| Crystal | Symmetry | System | Theory | Remark | Result |
|---|---|---|---|---|---|
| half-Heusler TiPtGe | F-43m | (001)-plane biaxial strain: -0.8% | PBEsol+SOC | - | calculated smallest direct gap 1.541 eV |
| Ca3SSe2 | Immm | - | DFT-r2SCAN | without LO-TO splitting | highest zone-center phonon frequency 230 cm-1 |
| Ir4P4TeSe3 | R3 | - | mBEEF | - | volume 17 Å³/atom |
| SrPdP | P-6m2 | - | SevenNet-0 (machine-learned potential) | - | bulk modulus 73 GPa |
| K2TlBiI4Br2 | P1 | - | DFT-PBEsol | - | transverse speed of sound in a polycrystal 0.923 km/s; elastic Debye temperature 88.38 K |
| ZrS2 | C2/m | - | r²SCAN+D3(BJ) | - | volume 23 Å³/atom |
| Ta2Nb4Mo5W | Cm | - | DFT-PBEsol | - | formation energy -0.1 eV/atom |
| Ga2AlP3 | I-4m2 | - | DFT-r2SCAN | without LO-TO splitting | highest zone-center phonon frequency 454 cm-1 |